Within DFT (PBE), Ge3SiO8 in C2 (+2% uniaxial strain along [100]) is found to have an electron effective mass of 0.53 mₑ.
Within DFT (PBE), SnC in P3m1 is found to have an electron effective mass of 0.07 mₑ.
Within LDA+U, CuCsClI in P4/mmm is found to have an electron effective mass of 0.29 mₑ.
Within LAK, B$_2$LiNaO$_4$ in No. 5 is found to have an electron effective mass of 0.63 mₑ.